Q: What does MGGAC give for La_{Ti} (site 6 of 6) in Magnéli phase Ti₅O₉ (1-in-10 replacement)?
A: The density of states within about 0.4 eV of the Fermi energy is 0.385 states/eV per atom, the spin polarization around the Fermi energy is 61.03 %, the net magnetic moment of the simulation cell (spin only) is 2.985 Bohr magnetons and the largest on-site spin moment is 0.528 Bohr magnetons.

Q: What does DFT-LDA give for In_{Si} in CaRhSi (P4/nmm) (1-in-8 replacement) (remark: doubtful: it includes the strain energy of another functional's geometry)?
A: The energy of substitution is 1.19 eV.